Ni₃Sn (101̄0) surface (space group P6₃/mmc), film thickness 9.1 Å | SevenNet-0 (machine-learned potential) | surface energy per unit area 1.08 J m⁻²
ScAg, (110)-oriented slab, ~12 Å thick, outermost Sc replaced by Cd | PW91 | density of states N(E) averaged over approximately EF ± 0.2 eV 0.703 states/eV per atom